Simulation summary

Calculations on Ga on Sc's site in Al3Sc in Pm-3m with PBEsol (remark: not checked against measurements) yield a formation energy relative to that of Ga's most stable site (extreme Al-rich limit, where a native defect costs no energy) of 0.15 eV, a formation energy relative to that of Ga's most stable site (extreme Sc-rich limit, where a native defect costs no energy) of 3.53 eV and a formation energy relative to that of Ga's most stable site (chemical potentials midway between their two extremes) of 1.84 eV.